DFT results

Si$_{0.5}$Ge$_{0.5}$(100) with OH on each dimer's Si and H on its Ge, on alternate sides of the row, with adsorbed HF, undissociated, 0.82 molecules/nm²
functional: rev-vdW-DF2//r2SCAN+rVV10
remark: not checked against measurements; one random arrangement of the alloy
adsorption energy, defined as E(adsorbate/surface) − E(surface) − E(free adsorbate): -0.67 eV

Si2Cl6 adsorbed on amorphous SiO2 with 4.1 Si-CH3 per nm², coverage 0.69 per nm², intact
functional: r2SCAN+rVV10
remark: not checked against measurements; one small patch, and a learned potential made the glass
adsorption energy, defined as E(adsorbate/surface) − E(surface) − E(free adsorbate): -0.50 eV

Hf(MeCp)2Me(OMe) adsorbed on amorphous Si2N2O with 1.7 NH2, 3.4 OH and 3.4 NH per nm², undissociated, 0.85 molecules/nm²
functional: rev-vdW-DF2//r2SCAN+rVV10
remark: not checked against measurements; one small patch, and a learned potential made the glass; the surface is metastable, as it has a lower form
adsorption energy, defined as E(adsorbate/surface) − E(surface) − E(free adsorbate): -1.01 eV

C$_{6}$H$_{6}$* on Si-terminated TiSi(210) (cell axes b < c < a)
functional: optB88-vdW//rev-vdW-DF2
remark: the same calculation in rev-vdW-DF2 missed its lab check
energy of adsorption (negative = exothermic): -0.73 eV
formation energy with CH$_{4}$(g) and H$_{2}$(g) as reference states: 5.55 eV

(CH3)2NNH2 adsorbed on Rh(111) precovered with 7.9 NH per nm², 1.01 nm² cell
functional: RPBE//rev-vdW-DF2
remark: the same calculation in rev-vdW-DF2 missed its lab check on clean surfaces
energy of adsorption (negative = exothermic): 0.04 eV

SiH4 adsorbed on Si(100)-(2×1), with one Cl on each dimer atom, coverage 0.85 per nm², intact
functional: HSE06-D3//r2SCAN+rVV10
remark: not checked against measurements
adsorption energy, defined as E(adsorbate/surface) − E(surface) − E(free adsorbate): -0.18 eV

HF adsorbed on bare monoclinic WO3(001), coverage 0.92 per nm², intact
functional: ωB97M-V//r2SCAN+rVV10
remark: not checked against measurements
adsorption energy, defined as E(adsorbate/surface) − E(surface) − E(free adsorbate): -0.73 eV

Cr(CO)$_{6}$(ads) on freestanding ML-MoS$_{2}$, undissociated, 0.72 molecules/nm²
functional: HSE06-D3//r2SCAN+rVV10
remark: not checked against measurements
adsorption energy, defined as E(adsorbate/surface) − E(surface) − E(free adsorbate): -0.54 eV

NH3 adsorbed on β-Si3N4(10-10) with 4.5 NH2 and 4.5 NH per nm², coverage 0.76 per nm², intact
functional: RPA+rSE@PBEsol//r2SCAN+rVV10
remark: not checked against measurements
adsorption energy, defined as E(adsorbate/surface) − E(surface) − E(free adsorbate): -0.37 eV

H2 adsorbed on Si-terminated TaSi2(10-12)
functional: optB88-vdW//rev-vdW-DF2
remark: the same calculation in rev-vdW-DF2 missed its lab check
energy of adsorption (negative = exothermic): -0.07 eV

SiH$_{2}$I$_{2}$ on clean β-Ga$_{2}$O$_{3}$(010), undissociated, 0.73 molecules/nm²
functional: HSE06-D3//r2SCAN+rVV10
remark: not checked against measurements; partly dissociated, with a bond stretched by over 18%; the surface is metastable, as it has a lower form; at best metastable, as a reacted form is lower in r2SCAN+rVV10
adsorption energy, defined as E(adsorbate/surface) − E(surface) − E(free adsorbate): -2.18 eV

ScCl$_{3}$ adsorbed on the Sc-precovered (10.3 nm⁻²), Al/Sc-terminated (111) surface of Al$_{3}$Sc, A = 1.16 nm²
functional: RPBE//rev-vdW-DF2
remark: the same calculation in rev-vdW-DF2 missed its lab check on clean surfaces; it may split as it lands
energy of adsorption (negative = exothermic): -3.52 eV
ΔE$_{ads}$ relative to the clean surface (positive = weaker adsorption): -1.70 eV